DFT results

compound	space group	case	functional	result
Ca5Rh2Ag2	Cmce, #64	-	r²SCAN	density of states at the Fermi level 0.47 per eV per atom
Sc2MgIr4In	P4/mmm, #123	-	r²SCAN	Im ε_inter at ħω = 3 eV 10; Im ε_inter at ħω = 5 eV 13
Y2Ru3Ir	P63/mmc, #194	193Ir Mössbauer effect	r²SCAN	iridium isomer shift referenced to metallic iridium 1.30 mm/s
Ag3Au8Al2	P2/m, #10	-	r²SCAN	mean interband ε″ (800–2500 nm) 41